{"compound": "1L-MoTe2 on a PdBi2 electrode", "method": "r²SCAN+rVV10 with HSE06 band edges", "remark": "this method failed a lab check: a barrier's change between two contacts, against spectra", "n-type barrier height [eV]": 0.362, "p-type barrier height [eV]": 1.014}
{"compound": "PdCu3 on InAs(001)", "method": "r²SCAN with HSE06 band edges", "remark": "this method failed its lab check", "n-type barrier height [eV]": -0.34, "p-type barrier height [eV]": 0.59}
{"compound": "cadmium selenide/In0.0625Al0.9375As0.125Sb0.875 on Zn0.75Mg0.25Te(110)", "method": "HSE06 + SOC", "valence band offset (CdSe relative to In0.0625Al0.9375As0.125Sb0.875) [eV]": -1.150, "calculated energy gap of CdSe [eV]": 1.323, "calculated energy gap of In0.0625Al0.9375As0.125Sb0.875 [eV]": 1.473}
{"compound": "Y substituting for Ni at the NiSi2(110)/Si(110) interface", "system": "1.59 × 10¹⁴ atoms per square centimeter", "method": "r2SCAN", "remark": "another sort of site lies lower; a lone dopant may differ; an idealized interface; this method failed its lab check", "segregation energy from bulk NiSi2 [eV]": -2.38, "change in the conduction-band Schottky barrier with dopant segregation (doped − undoped) [eV]": -0.19}
{"compound": "trimolybdenum phosphide on top of F-terminated diamond(001)", "method": "r2SCAN", "interfacial energy γ [J m⁻²]": -2.13}
{"compound": "zinc tin arsenide (100) (I-42d)/indium arsenide (100) (F-43m) heterointerface, coincidence cell 3", "method": "r²SCAN+rVV10 with HSE06 band edges", "remark": "not checked against measurements", "valence band offset (ZnSnAs2 relative to InAs) [eV]": 0.17, "conduction band offset (ZnSnAs2 relative to InAs) [eV]": 0.52}
{"compound": "GeO2 on Ge(001) with Ga incorporated on Ge sites at the interface", "system": "1.55 × 10¹⁴ atoms per square centimeter", "method": "HSE06", "remark": "energies inside the insulator are largely the cost of charging the slab; an idealized interface; this method failed its lab check", "energy on the substitutional site in the interior of Ge relative to the main interface site [eV]": 0.22, "energy difference ΔE for Ge-site substitution in the first Ge atomic layer, measured from the main interface site [eV]": -0.03}
{"compound": "BaAu2O4(110) (I41/a) on aluminum arsenide (110) (F-43m)", "method": "r²SCAN+rVV10", "work of separation (WoS) [J m⁻²]": 2.54, "closest atomic contact across the interface [Å]": 1.72, "interface dipole barrier [eV]": 0.11}
{"compound": "Fm-3m ScB12(111) on P63/mmc MoSe2(0001)", "method": "r²SCAN+rVV10", "remark": "this method failed a lab check: work of separation", "work of separation (WoS) [J m⁻²]": 0.57}
{"compound": "calcium pyrotantalate (110) (Fd-3m)/gold(III) oxide (010) (Fdd2) heterointerface", "method": "r²SCAN+rVV10 with HSE06 band edges", "valence band offset (Ca2Ta2O7 relative to Au2O3) [eV]": 0.68, "conduction band offset (Ca2Ta2O7 relative to Au2O3) [eV]": 1.89}
{"compound": "Cmcm HfGe2(021) on F-43m GaAs(110)", "method": "r²SCAN+rVV10 with HSE06 band edges", "remark": "this method failed a lab check: a barrier's change between two metals on one substrate", "n-type barrier height [eV]": 0.63, "p-type barrier height [eV]": 0.67}
{"compound": "Nb3W on top of a-HfO2", "method": "r²SCAN with HSE06 band edges", "remark": "a learned potential made the glass; doubtful", "p-type barrier height [eV]": 4.088}